Computed values

H interstitial in 5:1:6 (In:Ga:Zn) amorphous In-Ga-Zn oxide, average of 5 sites, each surrounded by 1 In + 1 Zn / HSE06 (remark: a learned potential made the glass; not checked against measurements; in r2SCAN it would probably ionise first at some sites) / minimum single-hop migration barrier of H among metal sites, q = -1: 0.62 eV